Computed values

crystal	symmetry	case	theory	remark	highest optical phonon frequency at Γ [cm⁻¹]
MnNiAl2	P4/mmm, no. 123	-	DFT-PBEsol	without LO-TO splitting	343
Hg7O3Cl2	Pbcm, no. 57	+1% biaxial strain parallel to (001)	DFT-HSE06	without LO-TO splitting	569
CdBr2	-	sheet, in-plane uniaxial ε = +1%, ⊥ shortest lattice translation	DFT-PBEsol	without LO-TO splitting	178
Mg2YAsO6	R3, no. 146	-	SevenNet-l3i5 (machine-learned potential)	without LO-TO splitting	689
LuIrFeB2	I-4m2, no. 119	-	DFT-HSE06	without LO-TO splitting	713
Zr4IrZn3	Pmmm	-	PET-MAD-S 1.6 (machine-learned potential)	doubtful: it relaxed to a cell whose proportions differ from the given one's by over 8%; without LO-TO splitting	232
V3IrN	Pm-3m, no. 221	-	MACE-MPA-0 (machine-learned potential)	without LO-TO splitting	519
AsSeI	C2/m, no. 12	-	rVV10	without LO-TO splitting	226
BeCdHgSe3	Cm	-	DFT-PBEsol	without LO-TO splitting	488
ZrPt5Co2	I4/mmm, no. 139	-	EAM (force field)	without LO-TO splitting	227
TaTi5Pt2	P-4m2, no. 115	-	EAM (force field)	without LO-TO splitting	417
B6NSb5	Pmm2, no. 25	-	PET-OMat-S (machine-learned potential)	without LO-TO splitting	890
BaPdBi2	Cmcm, no. 63	-	DFT-PBEsol	without LO-TO splitting	155
Zr3Ti3Sn2Pb	P-62m	-	DFT-PBEsol	without LO-TO splitting	273
CoPt7	Fm-3m, no. 225	-	EAM (force field)	without LO-TO splitting	197
Ca2Rh3Pt	R-3m, no. 166	-	PET-OMat-S (machine-learned potential)	without LO-TO splitting	244
Ni2Si	Fm-3m, no. 225	-	DFT-PBEsol	without LO-TO splitting	405
Pd3Cu2In2	C2/m, no. 12	-	PET-OMat-S (machine-learned potential)	without LO-TO splitting	194
Sc5RuAg4	P4/mmm, no. 123	-	PET-OMat-S (machine-learned potential)	without LO-TO splitting	287
Cd3BeSSe3	P3m1, no. 156	-	PET-MAD-S 1.6 (machine-learned potential)	without LO-TO splitting	544
PtPd2Au	P4/mmm, no. 123	-	DFT-PBEsol	without LO-TO splitting	204
Ca2CdTe3	Immm, no. 71	-	DFT (LDA)	without LO-TO splitting	197
Sc2Zn5Hg	Amm2, no. 38	-	MACE-MPA-0 (machine-learned potential)	without LO-TO splitting	191
MgZnSe2	P4/mmm	-	SevenNet-0 (machine-learned potential)	without LO-TO splitting	205